| formula | case | method | remark | closest Ta···N contact distance [Å] | average change in the vectors between bonded atoms far from any dopant [Å] |
|---|---|---|---|---|---|
| polar o-phase (Pca21) HfO$_2$ (001) film with 6 layers of metal ions and vacuum on both sides | polarization along c, 1×2 cell, OH⁻-capped positive face and H⁺-capped negative face with 2 of each per cell, 1 Ta replacing Hf and 1 N replacing O per 52 Å² cell, dopants in the outermost cation layer of the H⁺-capped face | r²SCAN+rVV10 | not checked against measurements | 3.88 | 0.00 |